Simulation summary

LDA predicts that NiAs-type NbS (starting from the NiAs-type structure) has an elastic constant C13 of 159.9 GPa, an elastic constant C33 of 384.8 GPa, an elastic constant C44 of 197.2 GPa, a Poisson's ratio (Hill average) of 0.270, a longitudinal speed of sound in a polycrystal of 7.200 km/s and a transverse speed of sound in a polycrystal of 4.040 km/s.

PBEsol gives ScMn2Al4 (I4/mmm) an elastic constant C13 of 32.63 GPa, an elastic constant C33 of 299.1 GPa, an elastic constant C44 of 67.65 GPa, a largest spin moment on one atom of 2.005 μB, a Poisson's ratio (Hill average) of 0.231 and a longitudinal speed of sound in a polycrystal of 7.177 km/s.

PBEsol predicts that tetragonal Mg2TiCd (P4/mmm, No. 123) has an elastic constant C13 of 54.75 GPa, an elastic constant C33 of 98.35 GPa, an elastic constant C44 of 59.89 GPa and a Poisson's ratio (Hill average) of 0.335.

PBEsol predicts that GaB2NP2 (P3m1) (on the lattice of GaB2NAs2) has an elastic constant C13 of 14.52 GPa, an elastic constant C33 of 282.8 GPa, an elastic constant C44 of 96.37 GPa, a Poisson's ratio (Hill average) of 0.099, a longitudinal speed of sound in a polycrystal of 8.408 km/s and a transverse speed of sound in a polycrystal of 5.611 km/s.

r2SCAN predicts that rhombohedral SnSi5 (R32, No. 155) has an elastic constant C13 of 29.30 GPa, an elastic constant C33 of 197.9 GPa, an elastic constant C44 of 45.13 GPa, a Poisson's ratio (Hill average) of 0.219, a Vickers hardness (empirical estimate) of 8.714 GPa and a longitudinal speed of sound in a polycrystal of 7.030 km/s.

PBEsol predicts that B2SbAs (P-4m2) has an elastic constant C13 of 67.88 GPa, an elastic constant C33 of 229.2 GPa, an elastic constant C44 of 118.7 GPa, a Poisson's ratio (Hill average) of 0.172, a Vickers hardness (empirical estimate) of 15.30 GPa and a longitudinal speed of sound in a polycrystal of 6.662 km/s.

HSE06 predicts that hexagonal LuGa2 (P6/mmm, No. 191) has an elastic constant C13 of 63.54 GPa, an elastic constant C33 of 98.70 GPa, an elastic constant C44 of 81.39 GPa, a Poisson's ratio (Hill average) of 0.221, a longitudinal speed of sound in a polycrystal of 4.166 km/s and a transverse speed of sound in a polycrystal of 2.492 km/s.

r2SCAN gives hexagonal HfPo (P6_3/mmc, No. 194) an elastic constant C13 of 57.83 GPa, an elastic constant C33 of 173.4 GPa, an elastic constant C44 of 69.17 GPa, a Poisson's ratio (Hill average) of 0.227, a longitudinal speed of sound in a polycrystal of 3.613 km/s and a transverse speed of sound in a polycrystal of 2.146 km/s.

r2SCAN+D3(BJ) gives rhombohedral TiReS3Se (R3m, No. 160) an elastic constant C13 of 10.84 GPa, an elastic constant C33 of 66.19 GPa, an elastic constant C44 of 19.45 GPa, a largest spin moment on one atom of 0.426 μB and a Poisson's ratio (Hill average) of 0.306.

rev-vdW-DF2 predicts that rhombohedral CdSe (R-3m, No. 166) (constrained to the CdTe lattice) has an elastic constant C13 of -2.43 GPa, an elastic constant C33 of 1.74 GPa, an elastic constant C44 of 1.12 GPa and a Poisson's ratio (Hill average) of 0.175. In experiments on unstrained CdSe (P63mc), the Poisson's ratio is 0.37.

r2SCAN predicts that tetragonal Al5AsSb4 (I-4, No. 82) has an elastic constant C13 of 43.31 GPa, an elastic constant C33 of 91.49 GPa, an elastic constant C44 of 44.18 GPa, a Poisson's ratio (Hill average) of 0.256, a Vickers hardness (empirical estimate) of 5.229 GPa and a longitudinal speed of sound in a polycrystal of 5.060 km/s.

PBEsol gives tetragonal MgNa2SiSe4 (I-42m, No. 121) an elastic constant C13 of 24.77 GPa, an elastic constant C33 of 55.99 GPa, an elastic constant C44 of 0.48 GPa and a Poisson's ratio (Hill average) of 0.437.

PBEsol predicts that Cd2Mg4S3Se3 (P3m1) has an elastic constant C13 of 37.63 GPa, an elastic constant C33 of 82.43 GPa, an elastic constant C44 of 13.93 GPa, a Poisson's ratio (Hill average) of 0.362, a longitudinal speed of sound in a polycrystal of 4.541 km/s and a transverse speed of sound in a polycrystal of 2.109 km/s.

PBEsol gives tetragonal Fe6CoSi7 (P4/mmm, No. 123) an elastic constant C13 of 177.9 GPa, an elastic constant C33 of 354.9 GPa, an elastic constant C44 of 99.41 GPa, a largest spin moment on one atom of 0.514 μB, a Poisson's ratio (Hill average) of 0.314 and a longitudinal speed of sound in a polycrystal of 7.579 km/s.

LDA predicts that tetragonal Mn2CoSi (I4/mmm, No. 139) has an elastic constant C13 of 207.1 GPa, an elastic constant C33 of 358.6 GPa, an elastic constant C44 of 164.4 GPa, a largest spin moment on one atom of 2.382 μB, a magnetocrystalline anisotropy (positive for an easy axis) of -0.041 meV/atom and a magnetocrystalline anisotropy per volume (positive for an easy axis) of -0.626 MJ/m³.

r2SCAN gives LaSnO2Br (I4mm) an elastic constant C13 of 16.60 GPa, an elastic constant C33 of 15.30 GPa, an elastic constant C44 of 24.03 GPa, a Poisson's ratio (Hill average) of 0.177, a longitudinal speed of sound in a polycrystal of 3.288 km/s and a transverse speed of sound in a polycrystal of 2.060 km/s.

r2SCAN predicts that Ni2CuAl (P4/mmm) has an elastic constant C13 of 168.0 GPa, an elastic constant C33 of 232.6 GPa, an elastic constant C44 of 146.0 GPa, a Poisson's ratio (Hill average) of 0.297, a longitudinal speed of sound in a polycrystal of 6.312 km/s and a transverse speed of sound in a polycrystal of 3.392 km/s.

r2SCAN predicts that rhombohedral IrCo2NiGa4 (R-3m, No. 166) has an elastic constant C13 of 117.0 GPa, an elastic constant C33 of 322.8 GPa, an elastic constant C44 of 68.54 GPa, a largest spin moment on one atom of 1.099 μB, a Poisson's ratio (Hill average) of 0.314 and a longitudinal speed of sound in a polycrystal of 5.155 km/s.

r2SCAN+D3(BJ) gives rhombohedral Sr2TeI2 (R-3m, No. 166) an elastic constant C13 of 9.07 GPa, an elastic constant C33 of 20.32 GPa, an elastic constant C44 of 6.82 GPa and a Poisson's ratio (Hill average) of 0.264.

PBEsol gives tetragonal Pd2AgSn (P4/mmm, No. 123) an elastic constant C13 of 145.2 GPa, an elastic constant C33 of 181.5 GPa, an elastic constant C44 of 66.13 GPa, a Poisson's ratio (Hill average) of 0.380, a longitudinal speed of sound in a polycrystal of 4.294 km/s and a transverse speed of sound in a polycrystal of 1.892 km/s.

PBEsol predicts that hexagonal Mn2Fe3Ge (P6_3/mmc, No. 194) has an elastic constant C13 of 117.2 GPa, an elastic constant C33 of 355.1 GPa, an elastic constant C44 of 64.40 GPa, a largest spin moment on one atom of 2.916 μB, a Poisson's ratio (Hill average) of 0.294 and a longitudinal speed of sound in a polycrystal of 6.040 km/s.

PBEsol predicts that tetragonal TaPd (P4/mmm, No. 123) has an elastic constant C13 of 163.2 GPa, an elastic constant C33 of 370.2 GPa, an elastic constant C44 of 129.2 GPa, a Poisson's ratio (Hill average) of 0.333, a longitudinal speed of sound in a polycrystal of 4.773 km/s and a transverse speed of sound in a polycrystal of 2.386 km/s.

PBEsol predicts that tetragonal Ca2NiO3F (P4/nmm, No. 129) has an elastic constant C13 of 89.64 GPa, an elastic constant C33 of 199.4 GPa, an elastic constant C44 of 30.39 GPa, a largest spin moment on one atom of 0.652 μB, a Poisson's ratio (Hill average) of 0.339 and a longitudinal speed of sound in a polycrystal of 6.775 km/s.

PBEsol gives tetragonal CaTaNO2 (P4/mmm, No. 123) an elastic constant C13 of 94.49 GPa, an elastic constant C33 of 453.6 GPa, an elastic constant C44 of 97.01 GPa, a Poisson's ratio (Hill average) of 0.260, a longitudinal speed of sound in a polycrystal of 7.343 km/s and a transverse speed of sound in a polycrystal of 4.182 km/s.

r2SCAN gives rhombohedral RbK2Cu3Bi2 (R-3m, No. 166) an elastic constant C13 of 13.36 GPa, an elastic constant C33 of 35.01 GPa, an elastic constant C44 of 15.30 GPa, a Poisson's ratio (Hill average) of 0.272, a longitudinal speed of sound in a polycrystal of 2.544 km/s and a transverse speed of sound in a polycrystal of 1.424 km/s.

PBEsol predicts that NaGaS2 (I-42d) has an elastic constant C13 of 31.69 GPa, an elastic constant C33 of 30.16 GPa, an elastic constant C44 of 22.14 GPa, a Poisson's ratio (Hill average) of 0.359, a longitudinal speed of sound in a polycrystal of 4.184 km/s and a transverse speed of sound in a polycrystal of 1.960 km/s.

PBEsol predicts that tetragonal Ti2CoAl5 (P4/mmm, No. 123) has an elastic constant C13 of 83.71 GPa, an elastic constant C33 of 212.6 GPa, an elastic constant C44 of 101.6 GPa, a largest spin moment on one atom of 0.803 μB, a magnetocrystalline anisotropy (positive for an easy axis) of 0.006 meV/atom and a magnetocrystalline anisotropy per volume (positive for an easy axis) of 0.062 MJ/m³.

r2SCAN gives trigonal CsRbPdSi2 (P3m1, No. 156) an elastic constant C13 of 2.65 GPa, an elastic constant C33 of 153.3 GPa, an elastic constant C44 of 1.63 GPa and a Poisson's ratio (Hill average) of 0.316.

PBEsol predicts that trigonal MgCdZn4Se6 (P3m1, No. 156) has an elastic constant C13 of 37.64 GPa, an elastic constant C33 of 109.8 GPa, an elastic constant C44 of 17.39 GPa, a Poisson's ratio (Hill average) of 0.335, a longitudinal speed of sound in a polycrystal of 4.166 km/s and a transverse speed of sound in a polycrystal of 2.074 km/s.

r2SCAN predicts that tetragonal In4MnPd5 (P4/mmm, No. 123) (remark: not the ground state) has an elastic constant C13 of 125.2 GPa, an elastic constant C33 of 151.4 GPa, an elastic constant C44 of 59.01 GPa, a largest spin moment on one atom of 4.260 μB, a Poisson's ratio (Hill average) of 0.385 and a longitudinal speed of sound in a polycrystal of 4.172 km/s.

r2SCAN predicts that WFe2Ni5 (I4/mmm) has an elastic constant C13 of 177.6 GPa, an elastic constant C33 of 328.2 GPa, an elastic constant C44 of 135.0 GPa, a largest spin moment on one atom of 2.720 μB, a Poisson's ratio (Hill average) of 0.312 and a longitudinal speed of sound in a polycrystal of 5.724 km/s.

optPBE-vdW predicts that tetragonal Mg2SnTe4 (I-42m, No. 121) has an elastic constant C13 of 19.46 GPa, an elastic constant C33 of 31.63 GPa, an elastic constant C44 of 16.82 GPa, a Poisson's ratio (Hill average) of 0.289, a longitudinal speed of sound in a polycrystal of 2.805 km/s and a transverse speed of sound in a polycrystal of 1.528 km/s.